crystal  space group  case  functional  remark  surface energy σ [J/m^2]
NaAlGe$_2$P$_4$  Pc  (110)-oriented surface  r2SCAN  may be polar  0.58
HfWC2  P63/mmc  (20-23) surface  r2SCAN  -  2.86